Computed values

Compound	System	Method	Remark	Transition level above valence band of monoclinic HfO2 (0/-1) [eV]
an O vacancy with 2 La in place of 2 Hf beside it near the interface of monoclinic HfO2(001) on amorphous SiO2	0.7 Å into the monoclinic HfO2 from interface 1	r²SCAN	one site in one model; the same calculation in HSE06 missed its lab check	4.45